DFT results

Within DFT (PBEsol), the solute In on the (110) surface of W [Im-3m] (unreconstructed, with the step along [1-11], on the vicinal (5 4 -1) surface with terraces 11.6 Å wide, one In per 8.2 Å of step, with In in place of a top-layer W atom at the step's foot) (remark: converged only to about 0.04 eV) is found to have a change in the work function from the clean surface's of 0.02 eV.